Calculated properties

| Compound | Symmetry | Method | Calculated fundamental gap from G0W0 without electron–hole interaction [eV] |
|---|---|---|---|
| NbBaRbO₄ | P2₁/c, monoclinic | G0W0@r2SCAN, before the exciton | 6.65 |
| yttrium vanadate (YVO₄) | I4₁/amd, tetragonal | G0W0@r2SCAN, before the exciton | 5.20 |
| SnP2S6 | R3 | G0W0@r2SCAN, before the exciton | 2.48 |
| C28H26O4N8S14 | P-1 | G0W0@r2SCAN, before the exciton | 3.24 |
| ordered In₀.₂Al₀.₈N | P2₁, monoclinic | G0W0@r2SCAN, before the exciton | 4.75 |
| LaTlO₃ | Pnma, orthorhombic | G0W0@r2SCAN, before the exciton | 2.11 |
| BeMg₄Si₅F₃₀ | P1, triclinic | G0W0@r2SCAN, before the exciton | 13.57 |
| beta-trilithium vanadate | - | G0W0@r2SCAN, before the exciton | 7.00 |
| ordered Mg₀.₂₅Cd₀.₇₅Te | P4̄3m, cubic | G0W0@r2SCAN, before the exciton | 2.32 |
| ilmenite-type calcium metastannate | - | G0W0@r2SCAN, before the exciton | 5.53 |
| Nb₂Ba₃O₈ | C2/c, monoclinic | G0W0@r2SCAN, before the exciton | 6.82 |
| MoScO₄F | C2/c, monoclinic | G0W0@r2SCAN, before the exciton | 6.65 |
| quartz (silicon(IV) oxide) | P3₂21, trigonal | G0W0@r2SCAN, before the exciton | 9.75 |
| C28H2O10N28S4 | P-1 | G0W0@r2SCAN, before the exciton | 4.70 |
| strontium tetraborate (SrB₄O₇) | C2, monoclinic | G0W0@r2SCAN, before the exciton | 10.68 |
| AlGaCdS₄ | I4̄, tetragonal | G0W0@r2SCAN, before the exciton | 4.06 |
| LiBC₂O₆ | C2, monoclinic | G0W0@r2SCAN, before the exciton | 10.09 |
| Ca3Nb4O12F2 | R-3m | G0W0@r2SCAN, before the exciton | 4.43 |
| Be₃Li₄O₅ | Imm2, orthorhombic | G0W0@r2SCAN, before the exciton | 9.29 |
| NbAlMg₂O₆ | Pna2₁, orthorhombic | G0W0@r2SCAN, before the exciton | 6.48 |
| rhombohedral CsGeBr3 | R3m | G0W0@r2SCAN, before the exciton | 2.20 |